Simulation summary

| compound | symmetry | system | functional | remark | local p-channel spin population (PAW-sphere projection) [electrons] |
|---|---|---|---|---|---|
| m-HfO$_2$ | - | carbon in an interstitial position ($\mathrm{C_{i}}$), charge +1, spin 1/2, about C1 symmetry, nucleus: O with 1 C at 1.41 Å and 3 Hf at 2.16 to 2.32 Å, 1.41 Å from the atom with the most spin | HSE06 | - | 0.054 |
| alpha-quartz SiO2 | P3221 | C on O's site next to C on Si's site, charge -1, spin 1/2, about C1 symmetry, nucleus: O with 1 C at 1.41 Å and 1 Si at 1.62 Å, 2.45 Å from the atom with the most spin | HSE06 | this charge is never the stable one | 0.017 |